Computed values

We ran HSE06 on an O vacancy with added H near the interface of amorphous HfO2 on amorphous Al2O3 (5.0 Å into the amorphous Al2O3 from interface 1) (remark: one site in one model; one charge is only metastable; the glass itself may hold the carrier; the passivant doesn't stay bonded at the defect; includes a wider rearrangement of the stack; an unsure charge correction; its depth differs with its charge; this method missed its lab check) and found that its transition level above valence band of amorphous HfO2 (+3/+2) is 6.00 eV.
When O-deficient site (V_O) with added S close to the a-HfO2/a-SiO2 interface (at a depth of 0.3 Å in amorphous HfO2 from interface 1) is calculated with HISS (remark: one site in one model; a metastable level in HSE06; the glass itself may hold the carrier; includes a wider rearrangement of the stack; an unsure charge correction; the same calculation in HSE06 missed its lab check), the transition level above valence band of amorphous HfO2 (+4/+3) is 0.83 eV.